Q: What does LDA give for MgCdTe2 (P3m1)?
A: The volume is 33 Å³ per atom.